lone Al atom adsorbed on Ti(0001) with both in-plane lattice constants expanded by 1.5%
functional: DFT (PBEsol)
distance to the closest Ti atom at the energetically most favorable site: 2.64 Å
adatom z coordinate at its ground-state site, with the clean surface's topmost atom at z = 0: 1.96 Å
absolute value of the Hirshfeld-projected spin moment on the adatom, most stable site: 0.01 Bohr magnetons